We ran PBEsol on HSE06 geometries on a Si vacancy (charge +2; 0.7 Å into the 4H-SiC from the interface; nearest its centre are C at 0.5 Å, O at 1.4 Å and C at 1.6 Å) in a stack of SiO2 layer on the 4H-SiC(11-20) surface (remark: atoms' shifts narrowly missed their lab check; one small model of the interface; includes a wider rearrangement of the stack; atoms move off their sites) and found that its initial-state C 1s binding energy shift due to the defect, for a single atom 0.5 Å from the defect centre is 4.05 eV, its initial-state O 1s binding energy shift due to the defect, for a single atom 1.4 Å from the defect centre is 2.33 eV, its initial-state C 1s binding energy shift due to the defect, for a single atom 1.6 Å from the defect centre is 2.13 eV, its initial-state C 1s binding energy shift due to the defect, for a single atom 1.7 Å from the defect centre is 1.99 eV, its initial-state O 1s binding energy shift due to the defect, for a single atom 2.4 Å from the defect centre is 0.81 eV and its initial-state Si 2p binding energy shift due to the defect, for a single atom 2.9 Å from the defect centre is 1.43 eV.